Simulation summary

With RPBE//rev-vdW-DF2, we obtain for Al(CH3CH(CH2)CH3)F2/γ-TiAl(110) (Al termination) (remark: the same calculation in rev-vdW-DF2 missed its lab check) an adsorption energy E_ads (negative = bound) of -1.16 eV and a reaction energy to form it from solid aluminum and gaseous CH4, HF and H2 of -0.55 eV.
Calculations on the decomposition of adsorbed CCHCHCHCHC to adsorbed CCHCHCHCC and adsorbed H on silicon-terminated TiSi(210) (indexed with b < c < a) with harmonic transition-state theory on r²SCAN+rVV10//rev-vdW-DF2 (remark: the same calculation in rev-vdW-DF2 missed its lab check on barriers) yield a log10 k_fwd (s⁻¹) at 200 °C of -0.2, a log10 k_fwd (s⁻¹) at 300 °C of 2.2, a log10 k_fwd (s⁻¹) at 400 °C of 3.9 and a log10(k_rev/s⁻¹) at 300 °C, per site at unit coverages of 6.0.
With ωB97X-D3(BJ), we obtain for gaseous GeCl3(SMe)⁺ (doublet, cation of: trichloro(methanethiolato)germane) a shortest center-to-ligand Ge-Cl distance of 2.075 Å, a largest Ge–Cl separation between centre and ligand of 2.086 Å, an interatomic distance d(Ge-S) of 2.331 Å, a smallest Cl–Ge–Cl bond angle of 114 °, a ∠(Cl–Ge–Cl)_max of 115 ° and a smallest angle subtended at germanium by its chlorine and sulfur neighbours of 103 °.
With HSE06-D3(BJ)//r²SCAN+rVV10, we obtain for the reaction [C2H5O]* + MoO2Cl2 → Cl* + [C2H5O]MoO2Cl at a full inhibitor layer of ethanol (bound by EtOH + OH* → C2H5O* + H2O; 3.4 per nm²), less one molecule per cell, on amorphous WO3 with 4.1 × 10¹⁴ OH/cm² (model of W native oxide) (1.46 nm² supercell) (remark: not checked against measurements; one patch of a glass that a learned potential made) a reaction energy from the separated reactants to the adsorbed products of -0.64 eV and an energy of the separated products relative to the separated reactants of 0.31 eV.
Calculations on the Si-terminated fluorite NiSi2(111) / 7 atomic planes of N-terminated rock-salt TiN(111) / Si-terminated fluorite NiSi2(111) junction (films in order from the bottom, supercell of 7/12/7 surface cells, strained ≤ 1.9% to match, close-packed rows of each film at 11° then 11° to those of the film below, no misorientation between the two leads) with LAK + Landauer transport (remark: the same calculation in r2SCAN missed its lab check on sharp joins of pure metals; an idealized interface) yield an areal resistance of 3.78 fΩ m², a mean reflection coefficient for electrons of 66.7 % and a Landauer–Büttiker conductance per unit area of 0.1762 ×10¹⁵ S/m².
Calculations on the reaction RuCp2(g) + 5 H2(g) → Ru(s) + 5 C2H4(g) with RPBE//rev-vdW-DF2 (remark: this method missed its lab check, putting depositions too far uphill) yield a ΔE_rxn (electronic) of -0.87 eV, a Gibbs free energy change at 200 °C for gaseous reactants and products each at 1 bar of -0.46 eV, a Gibbs free energy change at 300 °C for gaseous reactants and products each at 1 bar of -0.52 eV and a Gibbs free energy change at 400 °C for gaseous reactants and products each at 1 bar of -0.55 eV.
With PBEsol ΔSCF on r²SCAN geometries, we obtain for B replacing C next to a C vacancy defect in 4H-SiC (4H polytype, charge -1, on the C site with 4 Si at 1.89 Å, atom: Si with 2 C at 1.89 Å and 1 B at 1.99 Å, 1.8 Å from the defect) (remark: such values missed their lab check; the frozen core may make Si's shifts 10 to 20% too large) a ΔE_B(Si 2p) relative to the same site in the perfect lattice of -1.29 eV and a Si 2p XPS chemical shift vs. the mean of all silicon sites in the defect-free crystal of -1.27 eV.
With hybrid DFT (HSE06), we obtain for C at a substitutional site next to N at a substitutional site in diamond cubic Si (Fd-3m) (ground-state configuration in each charge state) a change in defect formation energy at -1.5% volumetric strain under hydrostatic deformation, charge state -1, Fermi level at the VBM of -357 meV, a change in defect formation energy at +1.5% volumetric strain under hydrostatic deformation, charge state -1, Fermi level at the VBM of 340 meV, a strain-induced change in formation energy of the defect in charge state -1 with the Fermi level at the valence band maximum, most favourable orientation, (001) biaxial strain of -2% of -724 meV, a strain-induced change in formation energy of the defect in charge state -1 with the Fermi level at the valence band maximum, most favourable orientation, (001) biaxial strain of +2% of 374 meV, an E_form(ε = -1%) − E_form(ε = 0), uniaxial σ ∥ [110], q = -1, E_F = E_V, lowest-energy orientation of -318 meV and an E_form(ε = +1%) − E_form(ε = 0), uniaxial σ ∥ [110], q = -1, E_F = E_V, lowest-energy orientation of -13 meV.
Calculations on Sn on Si's site next to interstitial O in α-quartz SiO2 (P3221) (charge +2, spin 1, about C1 symmetry, nucleus: O with 1 O at 1.22 Å, part of the defect and with the most spin) with hybrid DFT (HSE06) yield an oxygen-17 hyperfine interaction tensor eigenvalue closest to zero of 73.2 MHz, a ¹⁷O HFC principal value A_ii (second largest in magnitude) of -87.6 MHz, a largest-magnitude principal value of the ¹⁷O hyperfine tensor of -104 MHz and a core contribution to the ¹⁷O Fermi contact term of 91.6 MHz.
With r²SCAN+rVV10//rev-vdW-DF2, we obtain for Mn(CO)5Br(s) (molecular solid, space group: Pnma, formula units per primitive cell: 4) (remark: the same calculation in rev-vdW-DF2 missed its lab check on differences between like compounds; melting and decomposition are ignored) a log10 vapour pressure (Pa) at -25 °C of -2.8, a log10 vapour pressure (Pa) at 25 °C of 0.3, a log10 vapour pressure (Pa) at 75 °C of 2.5 and a T_sub at a vapor pressure of 1 Torr of 339 K.
With ωB97M-V//ωB97X-D3(BJ), we obtain for gaseous SiF3(NH2) (name: aminotrifluorosilane) a N 2p character of the orbital vacated on vertical ionization of 89 %, a F 2p character of the orbital vacated on vertical ionization of 6 % and a root-mean-square radius of the orbital emptied on vertical ionisation of 1.2 Å.
Calculations on gaseous Ga(OAc)2 (name: bis(acetato)gallium) with r²SCAN-D4//ωB97X-D3(BJ) (remark: not checked against measurements) yield a vertical ionization energy of 8.01 eV, an adiabatic IE of 6.53 eV, a vertical electron affinity of 1.16 eV, an adiabatic electron affinity (AEA) for forming the rearranged anion of 2.15 eV and a vertical electron detachment energy of the rearranged anion of 3.52 eV.